DFT results

Task: estimate the B2GP-PLYP-D3(BJ)//ωB97X-D3(BJ) result for the gas-phase ion-pair formation e⁻ + SbH(tBu)2 → Sb(tBu)2⁺ + H⁻ + e⁻ (remark: not checked against measurements).
Answer: 0 K thermochemical limit for the reaction 9.23 eV

Q: What does r²SCAN+rVV10 give for the band of the C-O stretch of CO bonded to Mo (the higher in wavenumber of 2 such; one mode per cell) at the reacting site after the step Mo(CO)6 → Mo(CO)5* + CO* on clean Cu(111) (A_cell = 0.9 nm²) (remark: such values missed their lab check in r2SCAN+rVV10; the product may have lower forms)?
A: The harmonic normal-mode frequency is 2106 1/cm.

Task: estimate the harmonic transition-state theory on optB88-vdW//rev-vdW-DF2 result for the splitting of surface-bound Si2H6 into 2 surface-bound SiH3 fragments on molybdenum(321) with a pre-existing bromine coverage of 6.3 atoms per nm² (lateral cell area: 1.11 nm²) (remark: the same calculation in rev-vdW-DF2 missed its lab check on clean surfaces' barriers; an adsorbed state may be short-lived; it may split as it lands; the barrier may be far too high, as the path may not begin at the reactant's lowest pose; the layer rearranges into a higher form than its reference, and a lower one may exist; only an estimate, as no saddle converged).
Answer: log₁₀ of the forward rate constant kf (s⁻¹) at 200 °C 5.4, log₁₀ of the forward rate constant kf (s⁻¹) at 300 °C 6.8 and log₁₀ of the forward rate constant kf (s⁻¹) at 400 °C 7.8

Task: estimate the RPBE//rev-vdW-DF2 result for RuCl4* → RuCl3* + Cl* on Ru/Si-terminated CsCl-type RuSi(110) with 14.4 Si/nm² preadsorbed (lateral cell area: 0.97 nm²) (remark: no saddle was found on the path; further bonds break past the saddle; it binds differently on the clean surface).
Answer: adsorbate-induced change in the proposed pathway's maximum energy with respect to the clean surface (gas reference) 2.13 eV

Task: estimate the PBEsol result for the band of the twist of NH2 bonded to two Ru (one mode per cell) at the reacting site before the step NH2* → NH* + H* (earlier: NH2 is adsorbed alone) on clean Ru(0001) (A_cell = 1.0 nm²) (remark: such values missed their lab check in r2SCAN+rVV10).
Answer: harmonic normal-mode frequency 605 1/cm

Task: estimate the r²SCAN+rVV10 result for a free-standing (-111) film of 6 cation layers cut from monoclinic (P21/c) ZrO2 (bare, doped with 1 Zn for Zr and 1 O vacancy per 44 Å² cell, dopants in the second cation layer) (remark: not checked against measurements).
Answer: ⟨ECoN⟩ of Zn 5.1, average Zn bond length 2.094 angstrom, ⟨q_Bader⟩ of Zn 1.38 e, shortest Zn–V_O distance 2.17 angstrom and mean change in the vectors of bonds distant from the dopant sites 0.07 angstrom

Q: What does PBEsol give for the band of the antisymmetric deformation of CH3 bonded to Al (4 modes per cell) at the reacting site before the step O-H* + O-AlMe2* → (O)2AlMe* + CH4 (earlier: AlMe3 monomer binds at O-H and loses Me as CH4) on a-InGaZnO4 terminated by OH at an areal density of 6.9 nm⁻² (A_cell = 1.2 nm²) (remark: not checked against measurements; one small patch, and a learned potential made the glass)?
A: The IIR per cell (E ⊥ surface) is 3.4 km/mol.

Task: estimate the r²SCAN+rVV10 result for the etch step *Al + *OH + HF(g) + H2O(g) → *Al-F + H2O(g) + H2O(g) (HF turning OH into H2O, with H2O as the proton's relay) on OH-terminated α-Al2O3(0001) (hydroxylated, 15.3 bridging groups per nm²) (A = 1.37 nm² per surface cell).
Answer: O-Al interatomic distance at the saddle point, longer of two bonds the reaction breaks 2.20 angstrom and lower bound on the magnitude of the transition-state imaginary frequency 175 1/cm

Q: What does HSE06 (partly with r²SCAN force constants) + T-matrix and Boltzmann transport give for interstitial Zn in beta-Si3N4 (space group P63/m) (neutral, 1e20 defects/cm³, averaged over directions) (remark: the same calculation in r2SCAN missed its lab check; this method makes the pure crystal's conductivity far too high; a defect's relative effect may be much too large; rough, as an atom is too loosely held to be harmonic)?
A: The suppression of the phonon thermal conductivity at room temperature is 43 %.

Task: estimate the RPBE//rev-vdW-DF2 result for the reaction CH3CH(CH3)CH(CH3)CH3* → CH3CH(CH3)C(CH3)CH3* + H* on Al/Ru-terminated RuAl(110) (remark: not checked against measurements).
Answer: reaction energy with each species adsorbed separately 0.76 eV

Task: estimate the rev-vdW-DF2 result for Ta(CH3)2(NH)Cl* → Ta(CH3)2Cl* + NH* on the N-terminated ε-TaN(10-11) surface (remark: this method puts whole depositions too far uphill).
Answer: reaction energy with each species adsorbed separately 0.20 eV

Task: estimate the rev-vdW-DF2 result for Sc substituting for one Ti atom at a depth of 4.5 Å in Ti(0001) (remark: this method missed its lab check on pure metals; magnetic, but relaxed without spin).
Answer: Sc_Ti defect formation energy with chemical potentials from solid Sc and solid Ti 0.20 eV

Task: estimate the r²SCAN ΔSCF on r²SCAN+rVV10 geometries result for a surface Ni atom (bonded to H and 4 Si, and to B of the adsorbate; 0.2 Å above the adsorbate-free surface's top heavy atom) beside intact adsorbed BH3 on clean NiSi(010) slab (Miller indices referred to the Pnma cell with b shortest) (adsorbate coverage of 0.89 per nm²) (remark: its lab check passed, but had no case like this; the thin slab distorts; the surface is metastable, as it has a lower form; its calibration, in a metal, may not carry over).
Answer: binding energy of the Ni 2p3/2 photoemission line (zero at the Fermi level, calibrated using one measured line) 853.09 eV

Task: estimate the DD-r²SCAN result for Mg(Cu) in cuprite (cuprous oxide) (total magnetization (μB): 1 for q = 0, 0 for q = -1, metastable minimum for q = -1) (remark: it has rearranged away from the named sites).
Answer: transition level ε(0/-) measured from the VBM 2.10 eV and transition level ε(0/-) measured down from the CBM 0.05 eV

Task: estimate the PBEsol result for antisite disorder in MoSi2 (space group I4/mmm) (long-range order parameter 0.76, where 1 is ordered and 0 random, begun with parallel moments) (remark: run without spin, though such a defect may be magnetic; relaxed without spin).
Answer: N(EF) 0.29 states/(eV atom) and ΔE per atom with respect to the ideal crystal 0.292 eV atom⁻¹

Task: estimate the PBEsol on rescaled r²SCAN geometries result for a free-standing 1.16 nm thick (100) film of trimolybdenum silicide (space group Pm-3n) (9 atomic layers thick, with two Mo/Si-terminated surfaces) (remark: this method missed its lab check on elements' work functions).
Answer: Φ 4.69 eV

Task: estimate the ωB97M-V/C-PCM//B3LYP-D4 result for the aqueous cleavage of the Si-N bond of Si(NH2)F2-NHSiH3 (a cluster model of silicon nitride) by F⁻ with NH4⁺ (3 further explicit waters, etchant at 1 mol/L, its parts already together, associative path) (remark: this method missed its lab check; the change with temperature is unreliable; probably overstates the barrier, as another protonated group would leave first; ωB97M-V's Si-N barriers are far below those from measured etch rates).
Answer: log10 of the pseudo-first-order Eyring rate constant per bond in s⁻¹ at 80 °C and 1 mol/L preassociated etchant 5.9

Task: estimate the r²SCAN molecular dynamics result for the recoil ejection of SiBr3(SiH) from the surface of initially bare Si(100), with buckled dimers (p(2×2)), then modified (added HBr: 6.8 per nm²) (kick along the outward normal to the group SiBr3(SiH) as a whole, which has 2 Si-Si bonds to the surface and whose Si lies 3.10 Å below the highest atom, 1.18 nm² cell at 0 K, one trajectory after a recoil of 7.341 eV).
Answer: magnetisation integrated within the SiBr3(SiH) group's atomic spheres at t = 24.99 fs 0.00 μ_B, magnetisation integrated within the SiBr3(SiH) group's atomic spheres at t = 49.19 fs 0.00 μ_B, magnetisation integrated within the SiBr3(SiH) group's atomic spheres at t = 79.99 fs 0.00 μ_B, magnetisation integrated within the SiBr3(SiH) group's atomic spheres at t = 115.19 fs 0.00 μ_B, magnetisation integrated within the SiBr3(SiH) group's atomic spheres at t = 172.39 fs 0.00 μ_B and magnetisation integrated within the SiBr3(SiH) group's atomic spheres at t = 293.39 fs 0.00 μ_B

Task: estimate the ωB97X-D3(BJ) result for the gas-phase insertion ScBr3 + SiF2 → Sc(SiBrF2)Br2.
Answer: first reactant's reacting Sc–Br bond length 2.41 angstrom, Mayer bond order of the first reactant's reacting scandium–bromine bond 1.12 and first reactant's Hirshfeld charge on scandium 0.59 e

Task: estimate the TASK result for H interstitial near the interface of a-SiO2 and the (010) face of β-phase Ga2O3 (0.0 Å into the β-Ga2O3 from interface 2, bonded to 1 O at charge +1, bonded to 1 Ga at charge -1) (remark: one site in one model; the same calculation in HSE06 missed its lab check).
Answer: E(+1/-1) − EV(β-Ga2O3) 3.59 eV

Task: estimate the transition-state theory on ωB97M-V//r²SCAN+rVV10 result for the reaction O-Fe(iPr-amd)* + NH3 → O-Fe(NH2)* + HiPr-amd (co-reactant's ligand exchange; following O-H* + Fe(iPr-amd)2 → O-Fe(iPr-amd)* + HiPr-amd; the grafted Fe is bonded to one O and one OH of the surface; iPr-amd = N,N'-diisopropylacetamidinato) on α-cristobalite SiO2(101) with 4.9 single silanols per nm² (1.63 nm² cell) (remark: r2SCAN+rVV10 missed its lab check on barriers; the products lie above the transition state).
Answer: log10 of the number of barrier crossings per second per free site from the gas at 1 Torr, 200 °C 2.2, log10 of the number of barrier crossings per second per free site from the gas at 1 Torr, 300 °C 2.2, log10 of the number of barrier crossings per second per free site from the gas at 1 Torr, 400 °C 2.2, log10 k_ads→TS (k in s⁻¹) at 100 °C 0.9, log10 k_ads→TS (k in s⁻¹) at 200 °C 3.3 and log10 k_ads→TS (k in s⁻¹) at 300 °C 4.8

Q: What does r²SCAN+rVV10 give for a shorted FeCAP made of (001)-oriented Pca21 ZrO2 and W(110) electrodes (8 cation planes thick, bcc W strained to fit the film, abrupt single-domain model, polarization counted from cubic fluorite, with 1/2 O added and 1/2 H added for each outermost cation at its top interface, polarized away from the top interface, at the interface that the polarization points away from) (remark: not checked against measurements)?
A: The areal density of H(film)–W(electrode) contacts is 8.8 per nm², the shortest distance from a film hydrogen atom to an electrode tungsten atom is 1.81 angstrom, the average contact length d_avg from hydrogen in the film to tungsten in the electrode is 1.93 angstrom, the areal density of O(film)–W(electrode) contacts is 23.8 per nm², the shortest distance from a film oxygen atom to an electrode tungsten atom is 1.98 angstrom and the average contact length d_avg from oxygen in the film to tungsten in the electrode is 2.14 angstrom.

Q: What does r²SCAN+rVV10//rev-vdW-DF2 give for the reaction CH4* → CH3* + H* on Al-terminated Ni2Al3(10-11) (remark: the same calculation in rev-vdW-DF2 missed its lab check)?
A: The Ea from the adsorbed reactant is 1.14 eV and the ETS − E(gas-phase reactant) is 1.00 eV.

Task: estimate the PBEsol ΔSCF on r²SCAN+rVV10 geometries result for an F atom (in C4F5; bonded to C; F-C 1.30 Å; one of 2 alike) of reacted hexafluorobutadiene (split into C4F5 (on Hf and O) and F (on Hf)) on bare m-HfO2(-111) surface (adsorbate coverage of 0.76 per nm²) (remark: not checked against measurements; other products may be lower).
Answer: F 1s core-level shift vs. gas-phase C4F6 (F bonded to C, F–C bond length 1.31 Å) -1.12 eV

Task: estimate the TASK on r²SCAN+rVV10 geometries result for a short-circuited TiN(111)/Hf0.5Zr0.5O2(001)/TiN(111) capacitor with a polar Pca2_1 film and Ti-terminated electrodes (8 cation layers, ordered alloy, rock-salt TiN pseudomorphic to the film, abrupt, single domain, P = 0 for cubic fluorite, electrode metal of the first plane at the top interface substituted by Nb, P pointing at the top interface) (remark: the same calculation in HSE06 missed its lab check).
Answer: electron barrier Φe at the interface with negative bound polarization charge 1.27 eV, electron injection barrier at the electrode to which the polarization points 2.16 eV, hole Schottky barrier height with polarization pointing away from the interface 4.08 eV and hole Schottky barrier height with polarization pointing toward the interface 3.19 eV

Task: estimate the HSE06 result for S(O) in HZO (space group Pc) (O position, neighbour shell 2 Hf + 1 Zr averaging 2.11 Å, spin moment 0 μB at q = +2, 1 μB at q = +1, metastable at q = +1) (remark: a lower electronic state was found; one charge is never the lowest (negative U); such values missed their lab check).
Answer: Franck–Condon energy EFC in final charge state +2, from the ground-state geometry of initial charge state +1 2.63 eV and Franck–Condon energy EFC in final charge state +1, from the ground-state geometry of initial charge state +2 2.78 eV

Q: What does TASK on r²SCAN geometries give for Zn-doped SiGe (F-43m, 7.3×10²⁰ cm⁻³, 3.12% of Si sites substituted) (ordered alloy, periodically repeated neutral dopants, lattice constants fixed at the undoped r2SCAN values, no SOC) (remark: not checked against measurements; the band is ill-defined at some k-points; the mass is rough, as the band is strongly mixed)?
A: The band velocity at EF normalised to the undoped value after correction for band folding by the dopant array is 0.93.

Q: What does r²SCAN on HSE06 geometries give for a V(P)-Mg(Ga) pair in gallium phosphide (charge -1, spin 1/2, about Cs symmetry, nucleus: Mg with 3 P at 2.52 to 2.55 Å, part of the defect, 3.28 Å from the atom with the most spin)?
A: The ²⁵Mg quadrupolar coupling constant CQ is 5.27 MHz and the N↑ − N↓ in the atom's Voronoi cell is 0.039 electrons.

Q: What does r²SCAN+rVV10 give for a hexagonal wurtzite Zn0.67Mg0.33O(0001) slab between the N-terminated (111) surfaces of two ZrN electrodes shorted together (8-cation-layer film, minority cations ordered in zigzag chains, NaCl-type ZrN electrodes strained to the film's lattice, monodomain, sharp interfaces) (remark: not checked against measurements; an electrode reconstructed)?
A: The relative change in out-of-plane lattice spacing from bulk to film center at the same in-plane lattice is -0.2 %.

Task: estimate the r²SCAN result for an O atom (bonded to 2 Ga and 1 Zn; 3.59 Å from the defect) at interstitial H (charge -1; as a hydroxyl; nearest metals In at 2.4 Å, Ga at 2.5 Å, Ga at 2.7 Å, In at 2.8 Å and In at 2.8 Å) in amorphous mixed oxide of indium, gallium and zinc in the atomic proportions 1:4:1 (remark: not checked against measurements; a learned potential made the glass; metals trap two of the electrons, and in HSE06 such forms are almost never as stable as charge +1; includes a lasting rearrangement of the glass; without the cell's charged background, about 0.2 eV higher per unit of positive charge; with the core hole its sign may differ).
Answer: O 1s XPS binding energy shift (initial-state approximation) referenced to the mean of all O sites in the defect-free film 0.07 eV and initial-state contribution to the O 1s binding energy shift, referenced to the same atom with no defect present 0.23 eV

Task: estimate the r²SCAN with semicore states result for a Zn atom (bonded to 5 O at 1.99 to 2.23 Å) in amorphous Ga-Zn oxide (Ga:Zn = 1:5) (defect-free, quenched sample 6) (remark: such values missed their lab check; a learned potential made the glass).
Answer: ⁶⁷Zn NMR quadrupolar coupling parameter C_Q -11.8 MHz

Task: estimate the r²SCAN-D4//ωB97X-D3(BJ) result for the gas-phase dissociation MgCp(SiH3) → MgCp + SiH3 (remark: not checked against measurements).
Answer: ΔE_diss(0 K) 2.43 eV